First-principles data

* strontium oxide (SrO) in P6<sub>3</sub>mc: DFT-PBEsol lowest optical phonon at the zone centre (negative if imaginary) 47.43 cm⁻¹, mean electronic relative permittivity 3.409, long-wavelength refractive index (mean over directions) 1.846, birefringence (extraordinary less ordinary index) 0.015; vs measured: SrO (Fm-3m): electronic permittivity = 3.3 (square of refractive index), refractive index = 1.87 (at 589.3 nm, 293 K)
* Ga<sub>3</sub>CdRh<sub>2</sub> in Fmmm: DFT-r2SCAN formation energy -0.45 eV per atom
* HgAuAgSiSeTe<sub>3</sub> in P1: PET-OMAD-S (machine-learned potential) bulk modulus 29 GPa
* LaBa in P-6m2: PET-OMat-S (machine-learned potential) (remark: without LO-TO splitting) highest zone-center phonon 82 cm⁻¹
* YLaO<sub>4</sub> in P1, ε<sub>biax</sub> = +4.5% in the (010) plane: TM computed smallest direct gap 2.660 eV
* GaInCu<sub>2</sub>Se<sub>4</sub> in I-4: PBE0 volume 23.4 Å³ per atom
* Lu<sub>2</sub>Si<sub>2</sub>S<sub>7</sub> in C2/m: N12 mean electronic relative permittivity 5.725, long-wavelength refractive index (mean over directions) 2.393
* Al<sub>2</sub>In<sub>3</sub>Sb<sub>5</sub> in I-4m2: DFT (LDA) (remark: doubtful: the gap is so narrow that the bands may be crossed or inverted) computed band gap 0.14 eV
* BiAcNa₂Se₄ in P2/m, monoclinic: DFT-r2SCAN hole mass (harmonic mean over directions) 0.521 m_e
* Cd<sub>2</sub>ZnSTe<sub>2</sub> in P3m1: DFT-PBEsol lowest optical phonon at the zone centre (negative if imaginary) 21.51 cm⁻¹
* La<sub>2</sub>Pd<sub>2</sub>PBiO<sub>2</sub> in P4mm: AM05 computed band gap 0.00 eV
* aluminum phosphide (AlP) in P4<sub>2</sub>/mnm, ε<sub>biax</sub> = +1.5% in the (100) plane: RS-DDH computed smallest direct gap 2.353 eV; vs measured: unstrained AlP (cubic, F-43m): smallest direct gap = 3.6 eV (4.2 K, at Γ point)
* Au<sub>4</sub>Ti in I4/m: PBEsol+DMFT largest lasting moment of a d shell in the paramagnet 0.342 μB, largest instantaneous moment of a d shell 1.685 μB, mass enhancement of the quasiparticles 1.292
* iron(II) sulfide (FeS) in P4/nmm, uniaxial strain ∥ [100]: +2%, transverse dimensions constant: rVV10 density of states within about 0.2 eV of the Fermi level 0.544 states/eV per atom, mean Fermi velocity 2.942 10⁵ m/s, energy relative to the unstrained cell 2.990 meV/atom, uniaxial stress, positive in tension 3.006 GPa
* HfBaAs<sub>2</sub> in R-3m: SevenNet-0 (machine-learned potential) formation energy -1.05 eV per atom
* ZnCdO<sub>2</sub> in P-4m2, at the lattice parameters of MgZnO<sub>2</sub>: DFT-HSE06 computed band gap 1.59 eV